We ran r2SCAN+U on PuFr2O2Cl4 (C2/m, monoclinic) and found that its distance between the nearest plutonium and oxygen atoms is 1.74 angstrom, its distance between the nearest plutonium and chlorine atoms is 2.68 angstrom and its distance between the nearest francium and chlorine atoms is 3.63 angstrom.

We ran DFT (r2SCAN) on YSc3C2Te2 (P3m1) and found that its optical reflectivity R at 450 nm is 30 %, its optical reflectivity R at 550 nm is 40 %, its optical reflectivity R at 633 nm is 38 % and its optical reflectivity R at 650 nm is 38 %.

We ran r2SCAN+rVV10 on C18H9BO3 (C2/c, monoclinic) and found that its b-axis hole effective mass is 4.9 m_e, its valence-band hole effective mass at an angle of 30° to the reciprocal axis c* is 6.5 m_e and its effective mass of holes at an angle of 11° to [10−1] is 7.1 m_e.

When PtNiZr2 (Amm2, orthorhombic) is calculated with DFT (r2SCAN), the Zr-4d N(EF) per eV per Zr atom is 0.56, the Ni-3d N(EF) per eV per Ni atom is 0.21 and the Pt-5d N(EF) per eV per Pt atom is 0.099.